DFT results

crystal & space group & system & theory & offset of the empty surface band minimum below the bulk CBM [eV] & direction-averaged surface stress (tensile positive) [N/m] \\
\hline
Ca2FeN2(001) surface & #12 & Fe-terminated, with N beneath & DFT (r2SCAN) & 0.12 & 0.2 \\
CoSb2-type rhodium diphosphide(100) surface & - & P-terminated, with Rh beneath & DFT (r2SCAN) & 0.39 & 0.9 \\
LaV(PO4)2(100) surface & #5 & O-terminated, with O beneath & r2SCAN+U & 0.16 & 1.5 \\
Ca4SiN4(10-1) surface & #14 & Ca-terminated, with Ca and 2 N beneath & DFT (r2SCAN) & 0.60 & 1.5 \\
α-Cu3V2O8 & P-1 & (001) surface, ending in O over O and Cu & DFT (r2SCAN) & 0.40 & 1.0 \\
ZnSeO3 (zinc selenite) & #61 & (010) facet, O-terminated, with Se beneath & DFT (r2SCAN) & 0.29 & 1.4 \\
TiSnO3(100) surface & #11 & Sn-terminated, with O beneath & r2SCAN+rVV10 & 0.11 & 0.0 \\
Li4TeO5 & P-1 & (-111) surface, ending in Li over Li and O & DFT (r2SCAN) & 0.27 & 0.7 \\
orthorhombic lanthanum lutetium oxide(001) surface & - & terminated by 2 O, with O beneath & DFT (r2SCAN) & 1.20 & 1.3 \\
AgP2 & P21/c & (001) surface, ending in P over Ag & DFT (r2SCAN) & 0.62 & 0.8 \\
SrMn(SO4)2(10-11) surface & #148 & O-terminated, with half a layer of Mn and O beneath & r2SCAN+U & 0.35 & -0.4 \\
chalcopyrite ZnGeAs2 & I-42d & (110) surface, ending in ZnGeAs2 over ZnGeAs2 & DFT (r2SCAN) & 0.15 & 0.7 \\
orthorhombic SrCuO2(111) surface & - & O-terminated, with Cu beneath & DFT (r2SCAN) & 0.48 & 1.3 \\
SrCu2O3 & Cmmm & (101) surface, ending in SrCu2O3 over SrCu2O3 & DFT (r2SCAN) & 0.48 & 1.0 \\
BaAg2MnV2O8 & P-3 & (0001) surface, ending in half a plane of Ba over O & r2SCAN+U & 0.23 & 0.5 \\
delafossite CuGaO2 & R-3m & (11-20) surface, ending in CuGaO2 over CuGaO2 & DFT (r2SCAN) & 0.20 & 1.1 \\